amorphous Ta$_{2}$O$_{5}$ with 4.7 OH/nm², reaction O-H* + MoCl5 → O-MoCl4* + HCl at a full inhibitor layer of (dimethylamino)trimethylsilane (bound by SiMe3(NMe2) + H* → SiC3H9* + C2H7N; 3.9 per nm²), simulation cell cross-section 1.27 nm² by rev-vdW-DF2//r2SCAN+rVV10 (remark: not checked against measurements; a surface atom is drawn up, over an unknown barrier; from a constrained structure, not a true saddle; one patch of a glass that a learned potential made; the slab has a lower form) => transition-state energy (relative to the separated reactants) 3.71 eV, activation barrier (from the adsorbed state) 4.19 eV, shift of the transition-state energy by the inhibitor (inhibited less uninhibited surface, each at its best site) 5.65 eV
amorphous Al$_{2}$O$_{3}$ with 7.2 OH/nm², reaction Mo(CO)6 → Mo(CO)5* + CO at a full inhibitor layer of 1-octanethiol (bound by OctSH + OH* → C8H17S* + H2O; 4.5 per nm²), less one molecule per cell,, simulation cell cross-section 1.11 nm² by ωB97M-V//r2SCAN+rVV10 (remark: not checked against measurements; from a constrained structure, not a true saddle; one patch of a glass that a learned potential made; the slab has a lower form) => transition-state energy (relative to the separated reactants) 3.99 eV, activation barrier (from the adsorbed state) 4.46 eV
clean Ru(0001), reaction Hf(NMe2)4 → Hf(NMe2)3* + NMe2* (Hf(NMe2)4 = tetrakis(dimethylamido)hafnium) at a full inhibitor layer of pivalic acid (bound by tBuCOOH → C5H9O2* + ½ H2; 3.8 per nm²), simulation cell cross-section 1.57 nm² by r2SCAN+rVV10 (remark: not checked against measurements; from a constrained structure, not a true saddle) => transition-state energy (relative to the separated reactants) 4.76 eV, activation barrier (from the adsorbed state) 5.45 eV, shift of the transition-state energy by the inhibitor (inhibited less uninhibited surface, each at its best site) 7.96 eV
amorphous SiO$_{2}$ with 4.1 OH/nm², reaction O-H* + WF6 → O-WF5* + HF at a full inhibitor layer of acetic acid (bound by AcOH + OH* → C2H3O2* + H2O; 3.4 per nm²), simulation cell cross-section 1.45 nm² by ωB97M-V//r2SCAN+rVV10 (remark: not checked against measurements; one patch of a glass that a learned potential made; the slab has a lower form) => transition-state energy (relative to the separated reactants) 1.55 eV, activation barrier (from the adsorbed state) 1.98 eV, shift of the transition-state energy by the inhibitor (inhibited less uninhibited surface, each at its best site) 1.45 eV, reaction energy (from the separated reactants to the adsorbed products) 0.57 eV, reaction energy (from the separated reactants to the separated products) 0.86 eV
clean W(110), reaction HfCp(NMe2)3 → C11H22HfN3* + H* (by C-H scission; HfCp(NMe2)3 = (cyclopentadienyl)tris(dimethylamido)hafnium) at a full inhibitor layer of 3-hexyne (bound by hexyne → C6H9* + ½ H2; 3.4 per nm²), simulation cell cross-section 1.48 nm² by optB88-vdW//r2SCAN+rVV10 (remark: not checked against measurements) => transition-state energy (relative to the separated reactants) 1.84 eV, activation barrier (from the adsorbed state) 2.84 eV, shift of the transition-state energy by the inhibitor (inhibited less uninhibited surface, each at its best site) 4.37 eV
amorphous Si3N4 with 4.3 NH2 and 4.3 NH per nm², reaction Mo(CO)6 → MoC6O6(NH2)* (in which the surface's Si-N bond parts, with what it took from the surface in brackets) at a full inhibitor layer of 1,2,4-triazole (bound by triazole + NH2* → C2H2N3* + NH3; 3.4 per nm²), less one molecule per cell,, 1.16 nm² cell by HSE06-D3(BJ)//r2SCAN+rVV10 (remark: not checked against measurements; its edge-sharing tetrahedra may be unusually reactive; one patch of a glass that a learned potential made; the slab has a lower form) => transition-state energy (relative to the separated reactants) 1.35 eV, activation barrier (from the adsorbed state) 2.13 eV, shift of the transition-state energy by the inhibitor (inhibited less uninhibited surface, each at its best site) 0.47 eV, reaction energy (from the separated reactants to the adsorbed products) -0.38 eV
clean TiN (100) facet, reaction [C2H6N]* + Ru(tmm)(CO)3 → [C2H6N]Ru(tmm)(CO)2* + CO (Ru(tmm)(CO)3 = tricarbonyl(trimethylenemethane)ruthenium) at a full inhibitor layer of bis(dimethylamino)dimethylsilane (bound by SiMe2(NMe2)2 → SiC4H12N* + C2H6N*; 1.1 per nm²), simulation cell cross-section 1.78 nm² by r2SCAN+rVV10 (remark: not checked against measurements; its electronic state is in doubt) => transition-state energy (relative to the separated reactants) 0.82 eV, activation barrier (from the adsorbed state) 1.59 eV
clean Mo(110), reaction Ru(tmm)(CO)3 → C7H5O3Ru* + H* (by C-H scission; Ru(tmm)(CO)3 = tricarbonyl(trimethylenemethane)ruthenium) at a full inhibitor layer of butanal (bound by butanal → C4H7O* + ½ H2; 5.9 per nm²), less one molecule per cell,, simulation cell cross-section 1.54 nm² by rev-vdW-DF2//r2SCAN+rVV10 (remark: not checked against measurements; an unconfirmed saddle; the inhibitors move aside, over an unknown barrier) => transition-state energy (relative to the separated reactants) 1.98 eV, activation barrier (from the adsorbed state) 2.27 eV, shift of the transition-state energy by the inhibitor (inhibited less uninhibited surface, each at its best site) 6.59 eV
clean Cu(111), reaction Ru(dmbd)(CO)3 → Ru(dmbd)(CO)2* + CO* (Ru(dmbd)(CO)3 = tricarbonyl(2,3-dimethylbutadiene)ruthenium) at a full inhibitor layer of ethanol (bound by EtOH → C2H5O* + ½ H2; 4.7 per nm²), less one molecule per cell,, simulation cell cross-section 1.48 nm² by rev-vdW-DF2//r2SCAN+rVV10 (remark: not checked against measurements; an unconfirmed saddle; the inhibitors move aside, over an unknown barrier; the top may be a constrained point on the way into the layer) => transition-state energy (relative to the separated reactants) 0.38 eV, activation barrier (from the adsorbed state) 0.92 eV
amorphous HfO$_{2}$ with 6.7 OH/nm², reaction O-H* + HfCp(NMe2)3 → O-Hf(C5H5)(NMe2)2* + HNMe2 (HfCp(NMe2)3 = (cyclopentadienyl)tris(dimethylamido)hafnium) at a full inhibitor layer of butylphosphonic acid (bound by BuPO3H2 + OH* → PC4H10O3* + H2O; 3.3 per nm²), simulation cell cross-section 1.19 nm² by HSE06-D3(BJ)//r2SCAN+rVV10 (remark: not checked against measurements; from a constrained structure, not a true saddle; one patch of a glass that a learned potential made) => transition-state energy (relative to the separated reactants) 4.04 eV, activation barrier (from the adsorbed state) 4.94 eV, shift of the transition-state energy by the inhibitor (inhibited less uninhibited surface, each at its best site) 5.79 eV
amorphous silicon oxyfluoride (SiOF) whose F atomic fraction is 7% (represented by Si$_{36}$F$_{8}$O$_{68}$), reaction Si-O + HF → Si-F + H-O of one molecule with one Si-O bond, typical-bond average, N = 3 by r2SCAN on r2SCAN+rVV10 geometries (remark: barely checked against measurements; the glass is a bond-switching model; probably about 0.2 eV too low, to judge by coupled cluster on molecules) => transition-state energy (relative to the free gas and the empty glass) 1.10 eV, activation barrier (from the molecule's lowest state beside the bond) 1.25 eV
organosilicate glass (SiCOH) with two methyl groups to three Si (modelled as Si27C18O45H54), reaction Si-O + H2S → Si-SH + H-O of one molecule with one Si-O bond, at one 1.62 Å bond picked as typical, with the attacked Si bonded to 4 O, and the leaving O to 2 Si at an angle of 139° to the bond by PBE0-D3(BJ) on r2SCAN+rVV10 geometries (remark: barely checked against measurements; the glass is a bond-switching model; probably about 0.2 eV too low, to judge by coupled cluster on molecules) => transition-state energy (relative to the free gas and the empty glass) 1.81 eV, activation barrier (from the molecule's lowest state beside the bond) 2.23 eV
clean Co(0001), reaction MoO2Br2 → MoO2Br* + Br*, simulation cell cross-section 0.84 nm² by optB88-vdW//r2SCAN+rVV10 (remark: r2SCAN+rVV10 missed its lab check on barriers) => transition-state energy (relative to the separated reactants) -2.68 eV